{"formula": "LaLuIn2O6", "sg": "R32", "xc": "PBEsol", "electron effective mass [m_e]": 0.39}
{"formula": "Mg2CdSnO4", "sg": "Pm", "xc": "rev-vdW-DF2", "electron effective mass [m_e]": 0.64}